crystal, space group, system, theory, remark, ΔE_sub [eV]
TiAu2, I4/mmm, "Hf substituting for Ti, 1 in 9", BLYP, doubtful: it includes the strain energy of another functional's geometry, -0.5